DFT results

According to r²SCAN+rVV10, the etch step (*Ge)SiBr3 + HF(g) + H2O(g) → *GeH + H2O(g) + SiBr3F(g) (HF breaking the last Si-Ge back bond, with H2O as the proton's relay) on slab of Ge(111) whose top-layer atoms are each capped with one H (1.25 nm² surface cell) (remark: not checked against measurements) has a co-adsorption energy of both molecules before reaction (negative if bound) of -0.84 eV, a reaction energy (from the separated reactants to the separated products) of -0.74 eV, a reaction energy (from the separated reactants to the adsorbed products, before desorption) of -1.19 eV and a desorption energy of both gaseous products of 0.45 eV. At the RPBE//r²SCAN+rVV10 level, the etch step (*N)3Si(OH) + H2O(g) + H2O(g) → (*N)2Si(OH)2 + *NH + H2O(g) (H2O breaking the Si-N back bond, with a second H2O as the proton's relay) on amorphous Si3N4 surface terminated with 4.3 NH2 and 4.3 NH per nm² (cleavage of the 1.78 Å bond of the Si initially coordinated by O at 1.65 Å and N at 1.73, 1.78 and 1.79 Å, cell area 1.16 nm²) (remark: not checked against measurements; one patch of a glass that a learned potential made; one site of one small amorphous model; the surface is metastable, as it has a lower form) shows a co-adsorption energy of both molecules before reaction (negative if bound) of -0.71 eV and a reaction energy (from the separated reactants to the separated products, at the best site found) of -1.13 eV. At the rev-vdW-DF2//r²SCAN+rVV10 level, the etch step (*O)SiF3 + HCl(g) + NH3(g) → *OH + NH3(g) + SiClF3(g) (HCl breaking the last Si-O back bond, with NH3 as the proton's relay; once the site has reacted with 2 HF) on amorphous SiO2 surface with a coverage of 4.1 OH/nm² (at the Si atom initially coordinated to three F at 1.56, 1.57 and 1.57 Å and one O at 1.60 Å, breaking the 1.60 Å bond, 1.45 nm² supercell) (remark: not checked against measurements; a proton is already shared or passed in the adsorbed state; one patch of a glass that a learned potential made; one site of one small amorphous model; the surface is metastable, as it has a lower form) shows a co-adsorption energy of both molecules before reaction (negative if bound) of -1.68 eV.